| Crystal | Space group | Case | Method | Volume per atom [Å^3/atom] |
|---|---|---|---|---|
| Pb$_6$S$_5$Se | C2/m | at a pressure of 8 GPa | PET-OMAD-S (machine-learned potential) | 23.3 |